ZnCl2 [Pna21], at 300 K by r2SCAN+rVV10 -> phonon frequency below which 50% of the heat is carried for a grain size of 100 nm 37 cm^-1, phonon frequency below which 90% of the heat is carried for a grain size of 100 nm 90 cm^-1
PbB2O3F2 [P31m] by r2SCAN -> highest polar longitudinal optical phonon frequency 1143 cm^-1
L12 Pt<sub>3</sub>Ti by PBEsol+SOC -> intraband plasma frequency Ω<sub>p</sub> 2.2 eV, rms electron speed at E<sub>F</sub> 0.34 ×10⁶ m/s, total DOS at the Fermi level (both spins) 0.23 per eV per atom, electron-phonon coupling strength 0.09, λ<sub>tr</sub> 0.08, energy below which phonons contribute 50% of the transport coupling constant λ<sub>tr</sub> 17 meV
Pd<sub>2</sub>BiO<sub>4</sub> [P-1] by HSE06+SOC -> undoped electrical conductivity over relaxation time along the best-conducting direction at 300 K 0.00079 ×10¹⁸ per Ω m s, undoped electrical conductivity over relaxation time along the best-conducting direction at 600 K 0.30 ×10¹⁸ per Ω m s, undoped electrical conductivity over relaxation time along the best-conducting direction at 900 K 2.6 ×10¹⁸ per Ω m s, undoped σ/τ along the second-best conducting axis at 300 K 0.00038 ×10¹⁸ per Ω m s, undoped σ/τ along the second-best conducting axis at 600 K 0.13 ×10¹⁸ per Ω m s, undoped σ/τ along the second-best conducting axis at 900 K 0.96 ×10¹⁸ per Ω m s
BeZnSe<sub>2</sub> [Pmc2<sub>1</sub>] by r2SCAN (remark: signs depend on the cell's orientation) -> purely electronic Pockels coefficient r33 -1.52 pm/V, purely electronic Pockels coefficient r23 0.65 pm/V, purely electronic Pockels coefficient r42 0.64 pm/V, purely electronic Pockels coefficient r51 0.47 pm/V, purely electronic Pockels coefficient r13 0.49 pm/V
Ga<sub>5</sub>CuSe<sub>8</sub> [P-42m], at T = 600 K by r2SCAN -> cubic-to-harmonic force ratio in percent at classical thermal displacements 26, percent 4-phonon contribution to τ⁻¹ of heat-carrying phonons 17, Wigner coherence term as a percentage of total κ<sub>L</sub> 6
HgCdTe2 [Cm], at 300 K by r2SCAN+rVV10 -> phonon thermal conductivity in the a direction inside one 100 nm grain 0.46 W m⁻¹ K⁻¹, lattice thermal conductivity along the b axis within a single 100 nm grain 0.60 W m⁻¹ K⁻¹, phonon thermal conductivity in the c direction inside one 100 nm grain 0.50 W m⁻¹ K⁻¹
MnGdCsSe<sub>3</sub> [Cmcm], at T = 600 K by r2SCAN+rVV10 -> median group speed of heat-carrying modes in the direction of poorest heat conduction 1.1 km s⁻¹, median heat-carrier lifetime in the least thermally conductive direction 7.9 ps
CdI2-type RhTe<sub>2</sub> by r2SCAN -> intraband plasma frequency Ω<sub>p</sub> 5.0 eV, rms electron speed at E<sub>F</sub> 0.64 ×10⁶ m/s, electron–phonon coupling-weighted log-average phonon energy ħω_log 8.5 meV, coupling-weighted RMS phonon energy 12 meV, product λ⟨ω²⟩ of electron-phonon coupling strength and mean-square phonon energy 130 meV², energy below which phonons contribute 50% of the EPC constant λ 8.1 meV
CaCuScTe2Se [Cmcm], electrons by r2SCAN+SOC (remark: The undoped crystal's own electrons and holes change the coefficient by 10 μV/K or more up to 10¹⁸ per cm³ at 600 K and up to 10¹⁹ at 900 K, and the second set's often at heavier doping and lower temperature too. Those values, of which some even have their sign reversed, hang on the gap, and on giving electrons and holes the same relaxation time. r2SCAN usually makes a gap too narrow. HSE06 gives these bands a gap of 0.84 eV) -> maximum PF/τ at 300 K with a Seebeck coefficient of at least 100 μV/K in magnitude 3.8 ×10¹⁰ W/(m K² s), maximum PF/τ at 600 K with a Seebeck coefficient of at least 100 μV/K in magnitude 14 ×10¹⁰ W/(m K² s)
Sc<sub>4</sub>Y<sub>3</sub>LaO<sub>12</sub> [Pm] by r2SCAN (remark: signs depend on the cell's orientation) -> r11 Pockels coefficient -0.28 pm/V, r51 Pockels coefficient -0.18 pm/V, r53 Pockels coefficient 0.13 pm/V, r31 Pockels coefficient 0.09 pm/V
FeScSi [Pnma] by r2SCAN -> pressure dependence ∂ν<sub>i</sub>/∂P of the highest-frequency vibration 4.7 cm-1/GPa, Grüneisen parameter γ<sub>i</sub> of the highest-wavenumber mode 1.37, minimum phonon Gruneisen parameter with a low-frequency cutoff of 50 cm-1 0.9, elastic bulk modulus 111 GPa
BaAl2O4 [Ama2] by r2SCAN -> shortest Al–O bond length 1.75 Å, shortest Ba–O bond length 2.75 Å
BaSeO<sub>3</sub> [P2<sub>1</sub>/m], holes by HSE06+SOC -> highest power factor normalised by the relaxation time at 300 K 11 ×10¹⁰ W/(m K² s), highest power factor normalised by the relaxation time at 600 K 22 ×10¹⁰ W/(m K² s), highest power factor normalised by the relaxation time at 900 K 29 ×10¹⁰ W/(m K² s)
Sr<sub>2</sub>SiSe<sub>2</sub>S<sub>2</sub> [P2<sub>1</sub>/m] by r2SCAN+rVV10 -> heat of formation -1.75 eV atom⁻¹
AuAsP<sub>2</sub>O<sub>8</sub> [C2/m] by r2SCAN (remark: has imaginary modes) -> maximum imaginary frequency in the phonon spectrum (given as negative) -99 cm^-1, maximum phonon wavenumber 1308 cm^-1, maximum ω<sub>LO</sub>(Γ) 1307 cm^-1
orthorhombic Ru<sub>2</sub>Ge<sub>3</sub> by r2SCAN+SOC (remark: The undoped crystal's own electrons and holes change the coefficient by 10 μV/K or more up to 10¹⁸ per cm³ at 600 K and up to 10¹⁹ at 900 K, and the second set's often at heavier doping and lower temperature too. Those values hang on the gap, and on giving electrons and holes the same relaxation time. In the DFT code and without spin-orbit coupling, HSE06 gives these bands a gap of 0.87 eV) -> intrinsic carrier concentration n<sub>i</sub> at T = 300 K 8.5e+14 per cm³, intrinsic carrier concentration n<sub>i</sub> at T = 600 K 4.1e+17 per cm³, intrinsic carrier concentration n<sub>i</sub> at T = 900 K 4.8e+18 per cm³
proustite Ag<sub>3</sub>AsS<sub>3</sub>, conduction-band electrons by r2SCAN+SOC -> maximum PF/τ at 300 K with a Seebeck coefficient of at least 100 μV/K in magnitude 16 ×10¹⁰ W/(m K² s)
Bi2WO6 [Cmc21], electrons by r2SCAN+SOC -> thermoelectric power at 300 K and a carrier density of 1e+18 cm⁻³ -536 μV K⁻¹, thermoelectric power at 300 K and a carrier density of 1e+19 cm⁻³ -338 μV K⁻¹, thermoelectric power at 300 K and a carrier density of 1e+20 cm⁻³ -144 μV K⁻¹, thermoelectric power at 300 K and a carrier density of 1e+21 cm⁻³ -31 μV K⁻¹
CuPdLaGe<sub>2</sub> [I-4m2] by r2SCAN -> intraband plasma frequency Ω<sub>p</sub> 5.4 eV, rms electron speed at E<sub>F</sub> 0.77 ×10⁶ m/s, total DOS at the Fermi level (both spins) 0.36 per eV per atom, electron-phonon coupling strength 0.39, λ<sub>tr</sub> 0.40, energy below which phonons contribute 50% of the transport coupling constant λ<sub>tr</sub> 12 meV
BaCu2O4 [I41/a], at 600 K by r2SCAN -> a-axis lattice thermal conductivity 3.9 W m⁻¹ K⁻¹, κ<sub>L</sub> along b 3.9 W m⁻¹ K⁻¹, lattice thermal conductivity along [001] 3.7 W m⁻¹ K⁻¹
cubic Cr<sub>3</sub>B<sub>7</sub>O<sub>13</sub>Cl boracite by r2SCAN+U and HSE06 (remark: signs depend on the cell's orientation) -> piezoelectric tensor component e<sub>14</sub> 1.02 C/m²
ordered Ca<sub>3</sub>BiAs<sub>0.5</sub>P<sub>0.5</sub> [P2<sub>1</sub>/c], at T = 300 K by r2SCAN+rVV10 -> phonon frequency below which 50% of the heat is carried for a grain size of 100 nm 57 cm^-1, phonon frequency below which 90% of the heat is carried for a grain size of 100 nm 210 cm^-1
InLaGeS<sub>4</sub> [P2<sub>1</sub>] by r2SCAN -> NLO coefficient d<sub>powder</sub> 9.63 pm/V, largest nonlinear optical coefficient d with fundamental and second harmonic polarised in the same direction 16.1 pm/V, Miller's ratio 0.059 pm/V